First-principles data

formula & symmetry & theory & result \\
\hline
CoCrO7V & P1 & r²SCAN & E_f -1.84 eV per atom \\
Li3BO3 & Pnma & r2SCAN+rVV10 & mass density 2.07 g/cm^3; formation energy ΔE_cp relative to the most competing phases 38 meV/atom; cohesive energy of the solid 5.22 eV per atom \\